PBEsol predicts that the band of the bend of SiH bonded to three Mo (the higher in wavenumber of 2 such; one mode per cell) at the reacting site before the step SiH3* → SiH2* + H* (earlier: SiH4 dissociates at its bond to H) on clean Mo(110) (simulation cell of 1.1 nm²) (remark: not checked against measurements) has an infrared intensity (per cell, field normal to the surface) of 0.0 km/mol.

r2SCAN+rVV10 gives the band of the skeletal bend at C bonded to O and Ru (mixed with the skeletal bend at Ru bonded to seven C and O; skeletal bend at CH bonded to two C and Ru; the highest in wavenumber of 3 such; 2 modes per cell) at the reacting site before the step O-Ru(C5H5)(CO)2* + H2O → O-Ru(OH)(CO)2* + CpH (earlier: RuCpEt(CO)2 binds at O-H and loses Et as C2H6) on α-cristobalite SiO₂(101) slab bearing 4.9 single silanols (≡Si-OH) per square nanometer of surface (simulation cell of 1.6 nm²) (remark: not checked against measurements) an infrared intensity (per cell, field normal to the surface) of 21 km/mol.

rev-vdW-DF2 gives the band of the Hf-N stretch of N bonded to two C and Hf (mixed with the rock of CH3 bonded to N; symmetric N-C stretch of CH3 bonded to N; 2 modes per cell) at the reacting site after the step Si-H* + HfCp(NMe2)3 → Si-Hf(C5H5)(NMe2)2* + HNMe2 on H–Si(100)(2×1) with one Si–H bond per dimer atom (simulation cell of 1.2 nm²) (remark: not checked against measurements; the product may have lower forms) an infrared intensity (per cell, field normal to the surface) of 0.6 km/mol.

rev-vdW-DF2 predicts that the band of the antisymmetric Ru-N stretch of N bonded to two C and two Ru (mixed with the skeletal bend at N bonded to two C and two Ru; one mode per cell) at the reacting site after the step NMe2* → MeN=CH2* + H* (earlier: NMe2 is adsorbed alone) on clean Ru(0001) (simulation cell of 1.0 nm²) (remark: not checked against measurements; the product may have lower forms) has an infrared intensity (per cell, field normal to the surface) of 0.0 km/mol.

PBEsol predicts that the band of the O-H stretch of weakly hydrogen-bonded OH bonded to three La (the higher in wavenumber of 2 such; one mode per cell) on hydroxylated h-La₂O₃(0001) (10.0 OH nm⁻²) (simulation cell of 1.2 nm²) (remark: not checked against measurements; one of several forms of this termination) has an infrared intensity (per cell, field normal to the surface) of 8.4 km/mol.

PBEsol gives the band of the rock of CH3 bonded to Si (the higher in wavenumber of 2 such; 2 modes per cell) at the reacting site after the step N-H* + SiMe3(NMe2) → N-SiMe2(NMe2)* + CH4 on β-Si₃N₄(0001) covered with NH₂ (6.0 nm⁻²) and NH (6.0 nm⁻²) (simulation cell of 1.5 nm²) (remark: not checked against measurements; the product may have lower forms) an infrared intensity (per cell, field normal to the surface) of 22 km/mol.

PBEsol predicts that the band of the O-H stretch of hydrogen-bonded OH bonded to three Al (one mode per cell) at the reacting site before the step O-H* + HfCl4 → O-HfCl3* + HCl on a-Al₂O₃ with 7.2 surface OH sites per nm² (simulation cell of 1.1 nm²) (remark: not checked against measurements; one small patch, and a learned potential made the glass; other bonds also changed, which the equation doesn't show) has an infrared intensity (per cell, field normal to the surface) of 3.2 km/mol.

PBEsol predicts that the band of the antisymmetric deformation of CH3 bonded to N (4 modes per cell) at the reacting site after the step SiMe3* → SiMe2* + Me* (earlier: SiMe3(NMe2) dissociates at its bond to NMe2) on clean Al(111) (simulation cell of 1.1 nm²) (remark: not checked against measurements; the product may have lower forms) has an infrared intensity (per cell, field normal to the surface) of 10 km/mol.

PBEsol predicts that the band of the O-H stretch of hydrogen-bonded OH bonded to Ga and In (one mode per cell) at the reacting site before the step O-H* + O-SiMe2(NMe2)* → (O)2SiMe2* + HNMe2 (earlier: SiMe2(NMe2)2 binds at O-H and loses NMe2 as HNMe2) on amorphous InGaZnO4 with 6.9 OH per nm² (1.2 nm² cell) (remark: not checked against measurements; one small patch, and a learned potential made the glass; rough, from few k-points) has an infrared intensity (per cell, summed over both in-plane directions) of 1900 km/mol.

PBEsol gives the band of the N-H stretch of weakly hydrogen-bonded NH bonded to two Hf and Si (one mode per cell) at the reacting site after the step N-H* + SiMe3(NMe2) → N-SiMe3* + HNMe2 on aminated monoclinic HfO₂(001) bearing 3.8 μ-NH₂ and 3.8 μ-OH per nm² (simulation cell of 1.1 nm²) (remark: not checked against measurements; the product may have lower forms) an infrared intensity (per cell, field normal to the surface) of 4.0 km/mol.

rev-vdW-DF2 gives the band of the C-H stretch of CH bonded to two C and Ru (5 modes per cell) at the reacting site after the step RuCp2 → Ru(C5H5)* + C5H5* on bare Ir(111) (1.0 nm² cell) (remark: not checked against measurements; the product may have lower forms) an infrared intensity (per cell, field normal to the surface) of 1.6 km/mol.

r2SCAN+rVV10 predicts that the band of the antisymmetric C-H stretch of CH3 bonded to N (the 2nd highest in wavenumber of 3 such; 3 modes per cell) at the reacting site after the step Si-H* + Hf(NMe2)4 → Si-Hf(NMe2)3* + HNMe2 on 4H-SiC(0001) slab with one H adsorbed on every first-layer Si atom (simulation cell of 1.0 nm²) (remark: not checked against measurements; the product may have lower forms) has an infrared intensity (per cell, field normal to the surface) of 5.3 km/mol.

PBEsol predicts that the band of the antisymmetric deformation of CH3 bonded to N (mixed with the umbrella of CH3 bonded to N; the lower in wavenumber of 2 such; 2 modes per cell) at the reacting site after the step SiMe3(NMe2) → SiMe3* + NMe2* on bare GaN(10-10) (1.0 nm² cell) (remark: not checked against measurements; the product may have lower forms) has an infrared intensity (per cell, field normal to the surface) of 3.9 km/mol.

r2SCAN+rVV10 gives the band of the symmetric N-H stretch of NH2 bonded to Hf (2 modes per cell) at the reacting site before the step N-H* + N-Hf(NH2)3* → (N)2Hf(NH2)2* + NH3 (earlier: HfCl4 binds at N-H and loses Cl as HCl, then NH3 replaces the grafted group's Cl with NH2, releasing HCl (three times)) on AlN(10-10), with one NH2 on each top Al and one H on each top N (0.9 nm² cell) (remark: not checked against measurements) an infrared intensity (per cell, field normal to the surface) of 3.6 km/mol.